Task: estimate the DFT-r2SCAN result for an In atom (bonded to 5 O; 2.54 Å from the defect) at interstitial H (charge +1; as a hydroxyl; nearest metals In at 2.5 Å, Zn at 2.6 Å, Zn at 2.8 Å, Ga at 2.9 Å and Zn at 3.2 Å) in low-density amorphous structure of InGaZnO4 at 5.53 grams per cubic centimetre (remark: such values missed their lab check, which had only other elements; a learned potential made the glass).
Answer: ¹¹⁵In C_Q -182 MHz and η (EFG) 0.77

Task: estimate the LAK on r²SCAN geometries result for an In atom (bonded to 6 O at 2.09 to 2.29 Å) in amorphous In2O3 (defect-free, quenched sample 3) (remark: such values missed their lab check, which had only other elements; a learned potential made the glass).
Answer: ¹¹⁵In C_Q -267 MHz